DFT results

HSE06 gives O incorporated on the Cl sublattice (site 1 of 3) in ordered CsSnCl2.5I0.5 [Amm2] (1-in-20 replacement) (remark: doubtful: the run may have ended in a false, metastable or unconverged electronic or spin state) a calculated maximum bandgap in the neighbourhood of the Fermi energy of 2.011 eV and a calculated highest occupied to lowest unoccupied eigenvalue gap of 0.000 eV.
LC-ωPBE gives a neutral vacancy on the O sublattice (site 1 of 3) in YCrO4F [C2/m] (calculated in a cell of 28 atoms) a calculated maximum bandgap in the neighbourhood of the Fermi energy of 8.183 eV, a calculated highest occupied to lowest unoccupied eigenvalue gap of 8.183 eV, a net spin magnetisation per cell of 2 Bohr magnetons and a highest spin magnetic moment among all atomic sites of 1.928 Bohr magnetons.
r2SCAN gives a neutral vacancy on the Se sublattice (site 3 of 4) in Cd3SSe2 [P3m1] (calculated in a cell of 36 atoms) a calculated maximum bandgap in the neighbourhood of the Fermi energy of 1.283 eV and a calculated highest occupied to lowest unoccupied eigenvalue gap of 1.283 eV.
vdW-DF predicts that ordered AgInS0.5Se1.5 [C2] has a calculated maximum bandgap in the neighbourhood of the Fermi energy of 0.284 eV and a calculated highest occupied to lowest unoccupied eigenvalue gap of 0.284 eV.
DD-r²SCANH gives a neutral Al-on-P antisite defect (site 2 of 3) in ordered Ga0.625Al0.375P0.375As0.625 [P3m1] (calculated in a cell of 48 atoms) (remark: doubtful: the moment doesn't fit the electron count, so bands are partly filled on this k-mesh) a calculated maximum bandgap in the neighbourhood of the Fermi energy of 0.561 eV, a calculated highest occupied to lowest unoccupied eigenvalue gap of 0.000 eV, a net spin magnetisation per cell of 1 Bohr magnetons and a highest spin magnetic moment among all atomic sites of 0.126 Bohr magnetons.
PBEsol predicts that a neutral native Sn interstitial in PbTi2SnO6 [Amm2] (calculated in a cell of 30 atoms) has a calculated maximum bandgap in the neighbourhood of the Fermi energy of 0.595 eV and a calculated highest occupied to lowest unoccupied eigenvalue gap of 0.200 eV.
HSE06 predicts that a neutral vacancy on the Zn sublattice in ordered Mg0.5Cd0.25Zn0.25Te [I-42m] (calculated in a cell of 32 atoms) (remark: doubtful: the k-mesh, or the interpolation on it, may be too coarse) has a calculated maximum bandgap in the neighbourhood of the Fermi energy of 1.818 eV, a net spin magnetisation per cell of 2 Bohr magnetons and a highest spin magnetic moment among all atomic sites of 0.303 Bohr magnetons.
rVV10 predicts that MgScNO [P4/mmm] has a calculated maximum bandgap in the neighbourhood of the Fermi energy of 0.873 eV and a calculated highest occupied to lowest unoccupied eigenvalue gap of 0.873 eV.
HSE06 predicts that ordered Hg0.4Zn0.6Te [Cm] has a calculated maximum bandgap in the neighbourhood of the Fermi energy of 0.956 eV and a calculated highest occupied to lowest unoccupied eigenvalue gap of 0.956 eV.
HSE06 predicts that tetragonal SiS2 has a calculated maximum bandgap in the neighbourhood of the Fermi energy of 4.202 eV and a calculated highest occupied to lowest unoccupied eigenvalue gap of 4.202 eV.
rVV10 predicts that a neutral vacancy on the Ga sublattice (site 4 of 4) in ordered GaSe0.75S0.25 [Pmn21] (calculated in a cell of 32 atoms) (remark: doubtful) has a calculated maximum bandgap in the neighbourhood of the Fermi energy of 0.298 eV.
PBEsol predicts that Cd incorporated on the vanadium sublattice in NbVO5 [Pnma] (1-in-4 replacement) has a calculated maximum bandgap in the neighbourhood of the Fermi energy of 1.105 eV and a calculated highest occupied to lowest unoccupied eigenvalue gap of 0.185 eV.
r2SCAN predicts that a neutral vacancy on the O sublattice (next to 3 Li, 1 Mg and 2 Ru) in Li2MgRuO4 [P2/m] (calculated in a cell of 32 atoms) has a calculated maximum bandgap in the neighbourhood of the Fermi energy of 0.464 eV and a calculated highest occupied to lowest unoccupied eigenvalue gap of 0.464 eV.
HSE06 gives Na2LiRhH6 [Fm-3m] a calculated maximum bandgap in the neighbourhood of the Fermi energy of 4.186 eV and a calculated highest occupied to lowest unoccupied eigenvalue gap of 4.186 eV.
TPSSh gives a neutral vacancy on the S sublattice in CsScS2 [R-3m] (calculated in a cell of 28 atoms) (remark: doubtful: the moment doesn't fit the electron count, so bands are partly filled on this k-mesh) a calculated maximum bandgap in the neighbourhood of the Fermi energy of 1.916 eV, a calculated highest occupied to lowest unoccupied eigenvalue gap of 0.000 eV, a net spin magnetisation per cell of 1.25 Bohr magnetons and a highest spin magnetic moment among all atomic sites of 0.094 Bohr magnetons.
r²SCAN+D3(BJ) predicts that CaGeO3 perovskite [Pnma] has a calculated maximum bandgap in the neighbourhood of the Fermi energy of 2.989 eV and a calculated highest occupied to lowest unoccupied eigenvalue gap of 2.989 eV.
HSE06 gives a neutral native Se interstitial in Mg3Cd3S2Se4 [P3m1] (calculated in a cell of 36 atoms) a calculated maximum bandgap in the neighbourhood of the Fermi energy of 2.071 eV and a calculated highest occupied to lowest unoccupied eigenvalue gap of 2.071 eV.
QSGW gives B incorporated on the Ga sublattice (site 1 of 2) in ZnGa4GeN6 [Cm] (1-in-12 replacement) a calculated maximum bandgap in the neighbourhood of the Fermi energy of 3.253 eV and a calculated highest occupied to lowest unoccupied eigenvalue gap of 3.253 eV.
r²SCAN+D3(BJ) predicts that vanadium incorporated on the Zn sublattice in hexagonal ZnS (1-in-24 replacement) (remark: doubtful: the run may have ended in a false, metastable or unconverged electronic or spin state) has a calculated maximum bandgap in the neighbourhood of the Fermi energy of 1.246 eV and a calculated highest occupied to lowest unoccupied eigenvalue gap of 0.000 eV. Experimentally, undoped ZnS (2H, P63mc) has a band gap of 3.91 eV (2 K, gap at Gamma).
GW (G0W0 from r²SCAN) predicts that a neutral vacancy on the O sublattice (site 2 of 7) in LiInP2O7 [P21] (calculated in a cell of 44 atoms) has a calculated maximum bandgap in the neighbourhood of the Fermi energy of 6.538 eV and a calculated highest occupied to lowest unoccupied eigenvalue gap of 6.538 eV.
HSE06 predicts that Si incorporated on the As sublattice in InAl2P2As [P63mc] (1-in-8 replacement) (remark: doubtful) has a calculated maximum bandgap in the neighbourhood of the Fermi energy of 0.993 eV, a net spin magnetisation per cell of 0.000 Bohr magnetons and a highest spin magnetic moment among all atomic sites of 0.000 Bohr magnetons.
HSE06 gives As incorporated on the N sublattice (site 2 of 3) in Y2C3N6 [C2/m] (doped with 8.33% arsenic) a calculated maximum bandgap in the neighbourhood of the Fermi energy of 3.050 eV and a calculated highest occupied to lowest unoccupied eigenvalue gap of 3.050 eV.
HSE06 gives a neutral vacancy on the S sublattice (site 8 of 8) in ordered Mg0.375Cd0.125Zn0.5S [Cm] (calculated in a cell of 32 atoms) a calculated maximum bandgap in the neighbourhood of the Fermi energy of 2.454 eV and a calculated highest occupied to lowest unoccupied eigenvalue gap of 2.454 eV.
HSE06 gives Se incorporated on the Sb sublattice in B5As3Sb2 [C2] (1-in-6 replacement) a calculated maximum bandgap in the neighbourhood of the Fermi energy of 1.509 eV and a calculated highest occupied to lowest unoccupied eigenvalue gap of 0.000 eV.